Calculated properties

zinc-blende GaSb in F-43m, H on Sb's site, neutral, H relaxed off the site, like an interstitial beside a vacancy
functional: PBEsol
remark: its small supercell probably lowers the symmetry; from a small supercell, whose images affect the defect strongly; the host's gap nearly or wholly closes in this functional; rough, as an atom is too loosely held to be harmonic
on-site force constant of H (softest direction): 0.6 eV/Å²
on-site force constant of H (intermediate direction): 0.8 eV/Å²
on-site force constant of H (stiffest direction): 10.7 eV/Å²